Simulation summary

With PBEsol on HSE06 geometries, we obtain for a pair made of a substitutional nitrogen impurity at the carbon site and a substitutional phosphorus impurity at the carbon site in 4H-silicon carbide (S = 1/2 defect in 4H, Q = +1, occupying two C_h sites, ~C1 symmetry) (remark: sensitive to the k-mesh) a spin population summed over all C atoms of 0.27 electrons, a spin population summed over all N atoms of 0.05 electrons, a spin population summed over all P atoms of 0.02 electrons and a spin population summed over all Si atoms of 0.67 electrons.